First-principles data

CdCu2GeSe2S2 (C2), inner-shell 2p3/2 electrons of Cu atoms / HSE / binding energy with respect to the top of the valence band 929.55 eV
Ag2P3O9 (P63/mcm) / r²SCAN / magnetic moment per atom 0.07 μB per atom